r2SCAN meta-GGA predicts that SiGe (F-43m) with Mg on 6.25% of the Si sites (1.5×10²¹ cm⁻³) (ordered alloy, periodic array of neutral dopants, at the undoped r2SCAN lattice, no spin-orbit coupling) (remark: not checked against measurements) has an impurity potential seen by holes 0.36 eV from E_V at a crystal momentum transfer of 0.80 Å⁻¹ (rms matrix element × V_cell) of 200 eV Å³. r2SCAN on r2SCAN+rVV10 geometries gives a surface Zn atom (bonded to O and 2 F, and to O of the adsorbate; 0.3 Å below the adsorbate-free surface's top heavy atom) beside intact adsorbed acetylacetone (enol) on fluorinated wurtzite ZnO(10-10) with 11.9 F per nm² (at a coverage of 0.75/nm²) (remark: the surface is metastable, as it has a lower form; at best metastable, as a reacted form is lower; a bond of the surface opens) a Zn Bader charge (ground state) of 1.41 e and a Q_Bader of Zn (final state, incl. core-hole charge) of 2.02 e.